melt-quenched amorphous InGaZnO4 (quench rate 3 K/ps), In atom (neighbours O at 2.12, 2.14, 2.15, 2.16, 2.25 and 2.29 Å; nearest metal Ga at 3.17 Å; 4.9 Å from the defect) at an O vacancy holding one H (charge 0; as H on metal; the missing O was bonded to 2 In and 1 Zn; nearest metals In at 1.9 Å, In at 2.1 Å, Zn at 2.1 Å, Ga at 3.3 Å and Zn at 3.4 Å) by r²SCAN (remark: a learned potential made the glass; it may ionize in a larger cell; this form is never the stable one in HSE06) -> s-projected atomic spin population (PAW sphere) 0.008 electrons, p-orbital spin population in the atom's PAW sphere 0.003 electrons, nd↑ − nd↓ in the atom's PAW sphere 0.001 electrons
amorphous InGaZnO_x (In/Ga/Zn molar ratio 2/3/1), H atom (neighbours Ga at 1.62 Å (which has 3 O), Ga at 1.98 Å (4 O); nearest O at 2.58 and 2.62 Å) at an O vacancy holding one H (charge 0; as H on metal; the missing O was bonded to 1 In and 2 Ga; nearest metals Ga at 1.8 Å, Ga at 2.0 Å, In at 2.5 Å, In at 2.6 Å and Ga at 3.5 Å) by LAK on r²SCAN geometries (remark: a learned potential made the glass; it may ionize in a larger cell; this form is never the stable one in HSE06) -> s-projected atomic spin population (PAW sphere) 0.004 electrons
amorphous InGaZnO_x (In/Ga/Zn molar ratio 1/2/1), Ga atom (neighbours O at 1.94, 1.94, 2.00 and 2.09 Å; nearest metal Zn at 2.90 Å; 1.97 Å from the defect) with the most spin in its sphere at an O vacancy with two H 2.4 and 2.7 Å away (charge +1; as H2; the missing O was bonded to 1 In, 1 Ga and 1 Zn; the metals nearest to the vacant site are Ga at 2.0 Å, Zn at 2.0 Å, In at 2.9 Å, Ga at 3.1 Å and Ga at 3.2 Å) by HSE06 on r²SCAN geometries (remark: a learned potential made the glass; this form is never the stable one in HSE06) -> s-projected atomic spin population (PAW sphere) 0.111 electrons, p-orbital spin population in the atom's PAW sphere 0.110 electrons, nd↑ − nd↓ in the atom's PAW sphere 0.009 electrons
a-InGaO (In:Ga = 1:2), O atom (neighbours Ga at 1.88 Å (which has 4 O), Ga at 1.99 Å (4 O), In at 2.21 Å (4 O); 5.85 Å from the defect) at an O vacancy holding one H (charge 0; as H on metal; the missing O was bonded to 4 In; nearest metals In at 2.0 Å, In at 2.3 Å, In at 2.4 Å, Ga at 3.4 Å and Ga at 3.6 Å) by HSE06 on r²SCAN geometries (remark: a learned potential made the glass; it may ionize in a larger cell; this form is never the stable one in HSE06) -> s-projected atomic spin population (PAW sphere) 0.013 electrons, p-orbital spin population in the atom's PAW sphere 0.017 electrons
amorphous In-Ga oxide (In:Ga = 1:1), O atom (neighbours Ga at 1.86 Å (which has 3 O), In at 2.13 Å (6 O), In at 2.17 Å (6 O); 2.97 Å from the defect) at an O vacancy holding one H (charge 0; as H on metal; the missing O was bonded to 2 In and 1 Ga; nearest metals Ga at 2.0 Å, In at 2.0 Å, In at 2.1 Å, In at 3.7 Å and Ga at 3.7 Å) by r²SCAN (remark: a learned potential made the glass; it may ionize in a larger cell; this form is never the stable one in HSE06) -> s-projected atomic spin population (PAW sphere) 0.008 electrons, p-orbital spin population in the atom's PAW sphere 0.033 electrons
a-GaZnO (Ga:Zn = 1:5), Zn atom (neighbours O at 1.92, 1.98, 2.02 and 2.06 Å; nearest metal Zn at 2.70 Å; 7.05 Å from the defect) at an O vacancy holding one H (charge 0; as H on metal; the missing O was bonded to 2 Ga and 1 Zn; nearest metals Ga at 1.9 Å, Ga at 2.1 Å, Zn at 2.5 Å, Zn at 2.8 Å and Zn at 2.8 Å) by LAK on r²SCAN geometries (remark: a learned potential made the glass; it may ionize in a larger cell; this form is never the stable one in HSE06) -> s-projected atomic spin population (PAW sphere) 0.002 electrons, p-orbital spin population in the atom's PAW sphere 0.000 electrons, nd↑ − nd↓ in the atom's PAW sphere 0.000 electrons
a-InGaO (In:Ga = 2:1), In atom (neighbours O at 2.07, 2.12, 2.15, 2.24 and 2.36 Å; nearest metal Ga at 2.97 Å; 2.45 Å from the defect) at an O vacancy holding one H (charge 0; as H on metal; the missing O was bonded to 2 In and 2 Ga; nearest metals In at 1.8 Å, Ga at 2.1 Å, In at 2.5 Å, Ga at 2.9 Å and In at 3.0 Å) by LAK on r²SCAN geometries (remark: a learned potential made the glass; it may ionize in a larger cell; this form is never the stable one in HSE06) -> s-projected atomic spin population (PAW sphere) 0.036 electrons, p-orbital spin population in the atom's PAW sphere 0.049 electrons, nd↑ − nd↓ in the atom's PAW sphere 0.013 electrons
amorphous InGaZnO_x (In/Ga/Zn molar ratio 3/2/1), H atom (neighbours Ga at 1.64 Å (which has 4 O), Zn at 1.68 Å (3 O); nearest O at 2.43 and 2.59 Å) at an O vacancy holding one H (charge 0; as H on metal; the missing O was bonded to 1 In, 1 Ga and 2 Zn; nearest metals Zn at 1.9 Å, Ga at 1.9 Å, Zn at 2.4 Å, In at 2.4 Å and Ga at 2.6 Å) by LAK on r²SCAN geometries (remark: a learned potential made the glass; this form is never the stable one in HSE06) -> s-projected atomic spin population (PAW sphere) 0.004 electrons
a-InZnO (In:Zn = 2:1), In atom (neighbours O at 2.09, 2.12, 2.19, 2.21, 2.26 and 2.52 Å; nearest metal Zn at 3.13 Å; 6.17 Å from the defect) at an O vacancy holding one H (charge 0; as H on metal; the missing O was bonded to 2 In and 2 Zn; nearest metals Zn at 1.8 Å, Zn at 2.1 Å, In at 2.5 Å, In at 2.8 Å and In at 3.1 Å) by LAK on r²SCAN geometries (remark: a learned potential made the glass; it may ionize in a larger cell; this form is never the stable one in HSE06) -> s-projected atomic spin population (PAW sphere) 0.002 electrons, p-orbital spin population in the atom's PAW sphere 0.001 electrons, nd↑ − nd↓ in the atom's PAW sphere 0.000 electrons
amorphous InGaZnO_x (In/Ga/Zn molar ratio 1/3/6), Ga atom (neighbours O at 1.87, 1.89, 1.95 and 2.00 Å; nearest metal Ga at 2.68 Å; 3.56 Å from the defect) at an O vacancy holding one H (charge 0; as H on metal; the missing O was bonded to 1 Ga and 3 Zn; nearest metals Zn at 1.5 Å, Ga at 2.0 Å, Zn at 2.5 Å, Ga at 3.1 Å and Zn at 3.1 Å) by HSE06 on r²SCAN geometries (remark: a learned potential made the glass; this form is never the stable one in HSE06) -> s-projected atomic spin population (PAW sphere) 0.020 electrons, p-orbital spin population in the atom's PAW sphere 0.039 electrons, nd↑ − nd↓ in the atom's PAW sphere 0.019 electrons
amorphous In-Ga-Zn oxide (In:Ga:Zn = 1:1:2), O atom (neighbours Ga at 1.86 Å (which has 4 O), Ga at 1.89 Å (3 O), Zn at 1.91 Å (4 O); 3.02 Å from the defect) at an O vacancy holding one H (charge 0; as H on metal; the missing O was bonded to 1 In, 1 Ga and 1 Zn; nearest metals In at 2.0 Å, Zn at 2.2 Å, Ga at 2.4 Å, Zn at 3.1 Å and Zn at 3.2 Å) by r²SCAN (remark: a learned potential made the glass; it may ionize in a larger cell; this form is never the stable one in HSE06) -> s-projected atomic spin population (PAW sphere) 0.006 electrons, p-orbital spin population in the atom's PAW sphere 0.031 electrons
amorphous In-Ga-Zn oxide (In:Ga:Zn = 1:4:1), In atom (neighbours O at 2.05, 2.06, 2.06, 2.27 and 2.57 Å; H at 2.20 Å; nearest metal Ga at 3.18 Å; 2.2 Å from the defect) at an O vacancy holding one H (charge 0; as H on metal; the missing O was bonded to 1 In and 2 Ga; nearest metals Ga at 1.7 Å, Ga at 1.9 Å, In at 2.4 Å, Ga at 3.4 Å and Zn at 3.5 Å) by HSE06 on r²SCAN geometries (remark: a learned potential made the glass; it may ionize in a larger cell; this form is never the stable one in HSE06) -> s-projected atomic spin population (PAW sphere) 0.010 electrons, p-orbital spin population in the atom's PAW sphere 0.009 electrons, nd↑ − nd↓ in the atom's PAW sphere 0.003 electrons